Calculated properties

initially bare Al(111), after adsorbing 14.5 S per nm², 0.83 nm² cell by r²SCAN+rVV10 (remark: a rebuilt layer, which a real surface needn't reach; from a provisional projection) -> ICOHP_avg,before of retained Al–Al back bonds for surface Al that ends up bonded to 1 added S -1.84 eV, avg. ICOHP (Al–Al back bonds, intact), after modification, surface Al bound to 1 added S -2.26 eV